## La$_{2}$RuZn$_{2}$ (C2/m)
DFT-r2SCAN results
reflectance at 450 nm: 56 %
reflectance at 550 nm: 58 %
reflectance at 633 nm: 59 %
reflectance at 650 nm: 59 %